| Formula | System | Method | Remark | E$_B$(O 1s) − ⟨E$_B$(O 1s, defect-free film)⟩ [eV] |
|---|---|---|---|---|
| amorphous InGaZnO$_4$ with a low mass density of 5.53 g cm⁻³ | O atom (of a hydroxyl; neighbours Ga at 1.91 Å (which has 5 O), In at 2.18 Å (5 O); H at 0.973 Å; 0.97 Å from the defect) at interstitial H (charge -1; as a hydroxyl; nearest metals Ga at 2.4 Å, In at 2.8 Å, In at 2.8 Å, Ga at 2.9 Å and Zn at 2.9 Å) | LAK ΔSCF on r²SCAN geometries | a learned potential made the glass; it may ionize in a larger cell; metals trap two of the electrons, and in HSE06 such forms are almost never as stable as charge +1; includes a lasting rearrangement of the glass; without the cell's charged background, about 0.2 eV higher per unit of positive charge | 1.01 |